Relaxed structures from a DFT study of Ge on Ga's site at the Ga core of the 90° Shockley partial in GaAs (F-43m)

They can include metastable forms and reference structures, such as a clean host or a free molecule. Learned potentials proposed many of the starting structures, and made any amorphous part.

The defect in the dipole's cell (As288Ga287Ge, charge -1), relaxed in r2SCAN:
576
Lattice="19.6274 -19.6999 0.0151 21.968 19.6999 -0.0305 0 0 16.0337" pbc="T T T"
As 20.435 -16.83 0.019
Ga 22.718 -15.999 0.022
As 15.674 -13.54 0.024
As 22.62 -13.546 0.011
Ga 17.99 -12.715 0.023
Ga 24.898 -12.689 0.004
As 10.983 -10.262 0.029
As 17.964 -10.253 0.015
Ga 13.311 -9.416 0.006
Ga 20.282 -9.436 0.01
As 20.318 -6.978 0.006
Ga 22.635 -6.154 -0.001
Ga 29.464 -6.247 0.004
Ga 8.598 -6.136 0.022
Ga 15.7 -6.136 0.005
As 8.512 -3.675 0.026
As 15.828 -3.68 -0.002
As 36.187 -3.731 0.027
Ga 3.818 -2.875 0.02
Ga 18.189 -2.865 -0.002
As 3.507 -0.415 0.046
As 18.53 -0.422 -0.007
As 38.161 -0.429 0.002
Ga 1.143 0.415 0.008
As 35.431 2.809 0.021
As 7.64 2.936 0.012
As 21.144 2.869 -0.01
Ga 16.641 3.743 -0.001
Ga 23.48 3.698 -0.014
Ga 37.732 3.694 0.01
Ga 9.891 3.82 -0.001
As 30.606 6.093 0.021
As 16.714 6.183 0.003
As 23.588 6.156 -0.007
Ga 32.946 6.94 0.014
Ga 12.154 7.013 -0.009
Ga 19.007 6.997 -0.005
Ga 25.921 6.964 -0.004
As 12.137 9.435 -0.012
As 19.023 9.445 -0.001
As 25.951 9.428 -0.003
Ga 14.435 10.236 0.02
Ga 28.277 10.247 0.009
Ga 21.323 10.267 -0.007
As 21.282 12.721 -0.007
As 28.249 12.715 -0.001
Ga 16.666 13.528 0.004
Ga 23.585 13.54 -0.009
As 23.482 15.997 -0.016
Ga 18.822 16.818 -0.003
Ga 31.74 -3.002 0.102
Ga 35.798 0.331 0.082
Ga 7.889 0.492 0.082
Ga 30.6 3.601 0.06
As 14.395 12.668 0.052
Ga 13.783 0.626 0.162
As 32.208 -0.687 0.416
Ga 11.6 0.59 1.474
As 12.255 -3.585 1.887
As 28.744 -0.484 1.938
Ga 24.326 0.415 1.929
As 16.978 -16.825 2.031
Ga 19.274 -15.993 2.027
As 19.169 -13.537 2.02
As 26.047 -13.49 1.999
Ga 14.466 -12.752 2.031
Ga 21.469 -12.717 2.015
As 14.464 -10.263 2.018
As 21.435 -10.263 2.01
As 28.309 -10.239 1.993
Ga 30.622 -9.482 2.003
Ga 9.819 -9.402 2.035
Ga 16.797 -9.434 2.021
Ga 23.735 -9.436 2.007
As 30.61 -7.063 1.996
As 16.836 -6.964 2.023
As 23.759 -6.987 2.003
As 9.83 -6.907 2.023
Ga 19.173 -6.152 2.013
Ga 26.063 -6.18 1.994
Ga 12.181 -6.066 1.96
As 5.027 -3.676 2.034
As 19.301 -3.692 2.015
As 26.15 -3.728 1.99
Ga 21.639 -2.86 1.997
Ga 28.454 -2.937 1.983
Ga 14.693 -2.792 1.982
Ga 35.091 -2.826 2.039
As 15.158 -0.372 2.001
As 21.965 -0.413 1.982
Ga 17.466 0.41 2.011
Ga 39.302 0.416 1.985
As 4.234 2.873 2.011
As 10.977 2.943 1.962
As 17.717 2.867 2.002
As 24.641 2.864 1.98
Ga 34.18 3.532 2.039
Ga 20.022 3.699 1.997
Ga 27.022 3.651 1.984
Ga 6.474 3.776 1.994
Ga 13.228 3.825 1.981
As 27.094 6.127 1.993
As 34.107 6.051 2.012
As 13.279 6.244 2.007
As 20.131 6.156 1.998
Ga 29.445 6.927 2.033
Ga 8.704 7.038 1.969
Ga 15.584 6.998 2.006
Ga 22.441 6.984 1.997
As 15.584 9.432 2.016
As 22.474 9.443 1.999
As 29.465 9.42 2.013
Ga 17.872 10.262 2.002
Ga 24.79 10.265 1.999
As 17.827 12.707 2.001
As 24.762 12.727 1.998
Ga 20.114 13.534 1.997
Ga 27.079 13.56 2.005
As 20.006 15.982 1.989
Ga 22.284 16.815 1.985
As 22.001 19.274 1.971
Ga 32.886 -6.221 2.084
As 32.854 -3.799 2.127
Ga 7.343 -2.797 2.061
As 34.637 -0.44 2.07
Ga 4.641 0.425 2.071
As 31.728 2.728 2.089
As 7.014 -0.338 2.186
Ga 31.057 0.322 2.263
As 11.805 -0.389 3.733
Ga 11.189 -2.773 3.938
Ga 27.64 0.385 3.902
Ga 35.959 0.381 3.897
As 20.433 -16.826 4.033
Ga 22.717 -15.992 4.03
As 15.689 -13.533 4.03
As 22.617 -13.542 4.021
Ga 18.003 -12.712 4.024
Ga 24.903 -12.709 4.015
As 10.983 -10.271 4.032
As 17.973 -10.254 4.021
As 24.865 -10.268 4.011
Ga 27.159 -9.462 4
Ga 13.304 -9.396 4.016
Ga 20.289 -9.437 4.016
As 20.323 -6.981 4.013
As 27.159 -7.035 4
As 13.324 -6.905 3.999
Ga 29.469 -6.313 3.994
Ga 22.636 -6.155 4.007
Ga 15.677 -6.108 4.023
Ga 8.671 -6.013 4.029
As 29.471 -3.905 3.972
As 22.751 -3.701 4.002
As 36.238 -3.737 4.01
As 15.774 -3.639 4.03
As 8.697 -3.499 4.03
Ga 3.778 -2.884 4.023
Ga 25.068 -2.883 3.992
Ga 18.156 -2.848 4.016
As 3.439 -0.428 4.012
As 25.334 -0.431 3.975
As 38.287 -0.427 4.026
Ga 1.125 0.419 4.006
Ga 14.103 0.402 4.05
Ga 20.851 0.42 4.009
As 28.156 2.812 4.009
As 35.461 2.83 4.035
As 14.298 2.876 3.969
As 21.153 2.871 3.997
As 7.58 3.008 4
Ga 16.592 3.692 4.001
Ga 23.491 3.696 3.986
Ga 37.756 3.706 4.004
Ga 9.855 3.838 3.963
As 16.688 6.146 4.008
As 23.598 6.16 3.995
As 9.851 6.26 3.96
Ga 32.946 6.93 4.011
Ga 12.148 7.035 4.006
Ga 18.987 6.971 4.001
Ga 25.932 6.978 3.992
As 19.011 9.423 4.001
As 12.137 9.458 4.005
As 25.971 9.45 3.998
Ga 14.443 10.23 4.022
Ga 21.31 10.253 4.003
Ga 28.303 10.289 4.007
As 14.421 12.657 4.042
As 21.27 12.706 4.001
As 28.306 12.777 4.001
Ga 16.69 13.523 4.011
Ga 23.57 13.527 4
As 23.454 15.982 3.995
Ga 18.871 16.818 4.005
Ga 31.698 -3.032 4.148
As 18.497 -0.404 4.058
Ga 30.596 3.568 4.087
As 30.605 6.07 4.056
Ga 8.088 0.618 4.256
As 31.224 -0.631 4.629
Ga 10.311 0.611 5.34
As 28.909 -0.607 5.733
As 34.893 -0.45 5.927
As 10.947 2.932 5.923
As 16.976 -16.821 6.048
Ga 19.273 -15.99 6.042
As 19.167 -13.534 6.034
As 26.047 -13.495 6.029
Ga 14.508 -12.703 6.031
Ga 21.469 -12.716 6.028
As 21.434 -10.262 6.023
As 14.483 -10.231 6.021
As 28.313 -10.242 6.004
Ga 30.618 -9.463 6.023
Ga 9.818 -9.405 6.031
Ga 16.813 -9.422 6.022
Ga 23.735 -9.437 6.015
As 16.848 -6.961 6.016
As 23.759 -6.99 6.012
As 30.612 -7.038 6.02
As 9.828 -6.911 6.029
Ga 19.181 -6.15 6.015
Ga 26.066 -6.194 6.008
Ga 12.173 -6.06 6.023
As 4.998 -3.709 6.016
As 19.305 -3.695 6.01
As 26.143 -3.75 5.999
As 12.229 -3.573 6.027
Ga 28.446 -3 5.954
Ga 21.641 -2.864 6.005
Ga 35.105 -2.913 6.007
Ga 7.299 -2.82 6.007
As 6.746 -0.405 6.038
As 21.955 -0.416 6.01
Ga 4.469 0.419 6.04
Ga 24.276 0.432 5.986
Ga 39.357 0.43 6.016
As 4.231 2.88 6.02
As 17.701 2.866 6.011
As 24.62 2.877 5.999
Ga 13.241 3.723 5.978
Ga 20.019 3.69 6.001
Ga 26.986 3.688 5.982
Ga 34.264 3.682 6.033
Ga 6.488 3.768 6.017
As 34.159 6.149 6.02
As 13.265 6.17 5.991
As 20.125 6.15 6.005
As 27.081 6.152 6.003
Ga 8.708 7.027 5.974
Ga 15.562 6.973 6.01
Ga 22.439 6.973 6
Ga 29.431 6.952 6.029
As 15.576 9.414 6.022
As 22.469 9.431 6.005
As 29.459 9.436 6.015
Ga 17.871 10.236 6.007
Ga 24.785 10.248 6.003
As 17.837 12.679 6.004
As 24.75 12.708 6.002
Ga 20.119 13.524 6.012
Ga 27.064 13.534 5.998
As 20.018 15.975 6.011
Ga 22.295 16.815 6.009
As 22.047 19.28 6.015
Ga 32.91 -6.26 6.063
As 32.883 -3.832 6.108
Ga 14.643 -2.783 6.06
Ga 17.334 0.421 6.073
As 31.934 2.804 6.109
As 14.947 -0.335 6.202
Ga 32.629 0.414 6.334
As 10.187 -0.387 7.634
Ga 27.88 0.405 7.838
Ga 10.816 -2.776 7.93
As 25.482 -0.422 7.917
Ga 35.939 0.374 7.934
Ga 9.878 3.799 7.927
As 20.44 -16.824 8.05
Ga 22.722 -15.988 8.034
As 15.68 -13.531 8.042
As 22.628 -13.534 8.033
Ga 17.997 -12.71 8.038
Ga 24.909 -12.677 8.023
As 10.981 -10.255 8.042
As 17.967 -10.249 8.032
As 24.883 -10.236 8.022
Ga 13.309 -9.411 8.029
Ga 20.285 -9.433 8.026
Ga 27.189 -9.437 8.014
As 20.321 -6.976 8.022
As 27.207 -6.991 8.013
As 13.346 -6.932 8.013
Ga 22.638 -6.151 8.015
Ga 29.511 -6.191 8.018
Ga 8.595 -6.135 8.031
Ga 15.698 -6.139 8.025
As 36.231 -3.783 8.007
As 8.507 -3.675 8.02
As 15.822 -3.683 8.02
As 22.76 -3.694 8.007
As 29.568 -3.739 7.998
Ga 3.807 -2.89 8.036
Ga 18.182 -2.867 8.02
Ga 25.082 -2.863 7.991
As 18.516 -0.421 8.03
As 38.251 -0.434 8.008
Ga 7.907 0.421 7.989
Ga 20.841 0.423 8.004
As 28.192 2.847 7.96
As 35.453 2.82 8.037
As 7.64 2.889 7.989
As 21.138 2.871 8.012
As 14.361 2.995 8.014
Ga 23.476 3.701 8.003
Ga 37.758 3.707 8.027
Ga 16.646 3.751 8.014
As 30.607 6.094 8.029
As 9.846 6.223 7.967
As 16.711 6.188 8.017
As 23.584 6.158 8.01
Ga 12.149 6.993 7.99
Ga 19.006 6.995 8.012
Ga 25.918 6.964 8.011
Ga 32.943 6.951 8.018
As 12.138 9.42 7.996
As 19.021 9.442 8.017
As 25.948 9.427 8.013
Ga 14.436 10.218 8.028
Ga 28.275 10.246 8.02
Ga 21.321 10.258 8.013
As 21.28 12.71 8.017
As 28.246 12.712 8.009
Ga 16.692 13.48 8.006
Ga 23.581 13.528 8.011
As 23.474 15.983 8.013
Ga 18.854 16.801 8.012
As 3.451 -0.435 8.075
Ga 1.131 0.42 8.072
Ga 30.607 3.6 8.059
As 14.407 12.652 8.058
Ga 31.887 -3.011 8.17
Ga 13.885 0.61 8.283
As 32.451 -0.623 8.641
Ga 11.626 0.617 9.31
As 34.697 -0.607 9.799
As 12.222 -3.526 9.909
As 28.758 -0.469 9.907
Ga 24.33 0.421 9.936
As 11.003 2.946 9.89
As 19.168 -13.533 10.041
As 26.056 -13.512 10.016
Ga 14.466 -12.747 10.046
Ga 21.47 -12.712 10.032
As 14.462 -10.26 10.038
As 21.438 -10.259 10.028
As 28.313 -10.274 10.015
Ga 30.617 -9.5 10.009
Ga 9.819 -9.396 10.048
Ga 16.796 -9.435 10.037
Ga 23.739 -9.431 10.025
As 30.604 -7.079 10.009
As 16.837 -6.967 10.039
As 23.767 -6.981 10.018
As 9.831 -6.901 10.033
Ga 19.173 -6.155 10.028
Ga 26.074 -6.171 10.01
Ga 12.171 -6.023 9.983
As 5.011 -3.705 10.049
As 19.302 -3.696 10.028
As 26.163 -3.717 9.996
Ga 35.105 -3.022 10.026
Ga 21.64 -2.86 10.008
Ga 28.47 -2.926 9.995
Ga 14.674 -2.806 10.002
As 21.975 -0.413 9.99
Ga 39.274 0.423 10.035
As 4.246 2.875 10.026
As 17.706 2.874 10.027
As 24.641 2.868 9.993
Ga 34.154 3.559 10.029
Ga 20.016 3.7 10.021
Ga 27.022 3.654 9.997
Ga 6.5 3.751 9.96
Ga 13.246 3.837 9.999
As 27.094 6.128 10.008
As 34.1 6.068 10.018
As 20.126 6.156 10.018
As 13.28 6.251 10.015
Ga 29.443 6.935 10.04
Ga 8.722 6.992 9.987
Ga 15.586 6.997 10.024
Ga 22.438 6.979 10.017
As 15.585 9.428 10.031
As 22.47 9.436 10.02
As 29.465 9.425 10.024
Ga 17.874 10.254 10.025
Ga 24.786 10.254 10.018
As 17.827 12.699 10.029
As 24.754 12.713 10.019
Ga 20.114 13.526 10.021
Ga 27.071 13.534 10.02
As 20.002 15.977 10.022
Ga 22.282 16.812 10.014
As 21.972 19.271 10.026
As 16.984 -16.82 10.054
Ga 19.283 -15.986 10.051
Ga 32.894 -6.302 10.104
Ga 7.339 -2.889 10.074
As 6.942 -0.428 10.053
As 15.173 -0.396 10.088
Ga 4.569 0.424 10.057
Ga 17.476 0.42 10.059
As 31.705 2.76 10.114
As 32.857 -3.881 10.196
Ga 31.029 0.366 10.345
As 11.484 -0.227 11.738
Ga 27.66 0.378 11.91
Ga 9.948 3.714 11.949
Ga 22.727 -15.99 12.045
As 15.671 -13.547 12.046
As 22.617 -13.543 12.038
Ga 17.99 -12.721 12.042
Ga 24.905 -12.72 12.027
As 10.981 -10.265 12.047
As 17.966 -10.261 12.037
As 24.865 -10.277 12.025
Ga 27.162 -9.48 12.016
Ga 13.299 -9.383 12.033
Ga 20.283 -9.442 12.031
As 20.321 -6.986 12.027
As 27.155 -7.049 12.014
As 13.319 -6.886 12.013
Ga 29.464 -6.329 12.012
Ga 22.634 -6.156 12.019
Ga 15.679 -6.109 12.04
Ga 8.671 -6.034 12.044
As 29.452 -3.919 11.985
As 22.751 -3.701 12.009
As 15.777 -3.645 12.044
As 8.707 -3.525 12.04
Ga 3.785 -2.897 12.045
Ga 18.161 -2.853 12.029
Ga 25.066 -2.877 11.996
Ga 11.171 -2.665 11.964
As 3.447 -0.437 12.042
As 25.346 -0.427 11.976
As 38.072 -0.432 11.973
Ga 1.116 0.416 12.045
Ga 13.943 0.384 12.042
Ga 20.883 0.42 12.023
Ga 35.672 0.395 11.993
As 28.153 2.813 12.024
As 35.41 2.848 12.027
As 14.258 2.873 12.006
As 21.157 2.872 12.015
As 7.618 3.018 12.018
Ga 16.567 3.682 12.029
Ga 23.494 3.695 12.005
Ga 37.743 3.69 12.016
As 16.682 6.141 12.028
As 9.864 6.167 11.983
As 23.6 6.158 12.013
Ga 32.942 6.937 12.03
Ga 12.139 7.024 12.013
Ga 18.982 6.968 12.023
Ga 25.934 6.973 12.012
As 12.125 9.445 12.016
As 19.008 9.423 12.028
As 25.972 9.444 12.016
Ga 14.441 10.199 12.043
Ga 21.309 10.25 12.024
Ga 28.303 10.281 12.025
As 21.267 12.706 12.027
As 28.305 12.767 12.018
Ga 16.677 13.505 12.04
Ga 23.569 13.524 12.021
As 23.456 15.98 12.019
Ga 18.833 16.817 12.019
As 20.443 -16.827 12.053
As 36.209 -3.747 12.071
As 18.542 -0.413 12.07
Ga 7.633 0.634 12.079
Ga 30.574 3.608 12.112
As 30.596 6.096 12.069
As 14.416 12.621 12.075
Ga 31.674 -3.048 12.187
As 31.147 -0.645 12.606
As 28.871 -0.639 13.763
As 19.155 -13.545 14.049
As 26.053 -13.502 14.041
Ga 21.459 -12.725 14.044
As 21.425 -10.271 14.038
As 28.312 -10.274 14.016
As 14.48 -10.234 14.032
Ga 30.611 -9.48 14.039
Ga 16.81 -9.424 14.039
Ga 23.725 -9.447 14.026
As 30.593 -7.06 14.04
As 16.849 -6.964 14.031
As 23.746 -6.999 14.024
Ga 19.182 -6.153 14.03
Ga 26.051 -6.207 14.018
Ga 12.171 -6.031 14.035
As 26.109 -3.762 14.006
As 5.013 -3.705 14.039
As 19.311 -3.698 14.023
As 12.226 -3.531 14.035
Ga 28.411 -3.037 13.974
Ga 7.339 -2.88 14.015
Ga 21.648 -2.865 14.018
As 21.98 -0.419 14.026
As 34.714 -0.447 14.038
Ga 4.531 0.423 14.038
Ga 24.303 0.426 14.005
Ga 39.21 0.41 14.008
As 4.245 2.877 14.033
As 17.7 2.861 14.025
As 24.625 2.873 14.016
As 10.969 2.979 14.025
Ga 20.016 3.69 14.017
Ga 26.99 3.681 14.007
Ga 13.247 3.813 14.014
As 20.127 6.15 14.023
As 27.084 6.147 14.023
As 34.152 6.144 14.035
As 13.278 6.234 14.012
Ga 8.724 6.991 13.987
Ga 15.583 6.993 14.034
Ga 22.441 6.973 14.018
As 22.473 9.432 14.023
As 29.461 9.44 14.037
Ga 24.789 10.249 14.021
Ga 17.872 10.256 14.031
As 17.826 12.701 14.041
As 24.756 12.711 14.02
Ga 20.109 13.541 14.027
Ga 27.073 13.533 14.017
As 19.997 15.995 14.027
Ga 22.279 16.824 14.021
As 21.96 19.281 14.008
As 16.953 -16.828 14.057
Ga 19.261 -16.002 14.052
Ga 14.501 -12.707 14.05
Ga 9.822 -9.404 14.053
As 9.832 -6.907 14.05
Ga 32.889 -6.28 14.083
As 32.834 -3.864 14.137
Ga 35.034 -2.899 14.062
Ga 14.657 -2.77 14.07
As 6.879 -0.423 14.089
Ga 17.355 0.41 14.055
As 31.89 2.84 14.115
Ga 34.229 3.674 14.068
Ga 6.497 3.767 14.065
Ga 29.43 6.958 14.057
As 15.583 9.427 14.051
As 14.973 -0.328 14.167
Ge 11.656 0.592 14.219
Ga 32.388 0.43 14.365
As 10.124 -0.431 15.881
As 25.493 -0.429 15.948
Ga 27.898 0.39 15.886
As 24.866 -10.252 16.031
Ga 27.168 -9.461 16.018
As 27.167 -7.027 16.023
As 13.35 -6.937 16.014
As 29.478 -3.824 16.012
As 22.756 -3.696 16.027
Ga 25.078 -2.869 16.015
Ga 10.833 -2.812 15.987
Ga 20.852 0.419 16.014
As 28.192 2.838 15.986
As 14.35 3.006 16.023
As 9.852 6.238 16.007
